| compound | space group | case | method | formation energy with the Fermi level at midgap [eV] |
|---|---|---|---|---|
| HfSiO4 | I41/amd | Hf vacancy, in the growth that favours it most | r2SCAN with HSE06 band edges | 3.45 |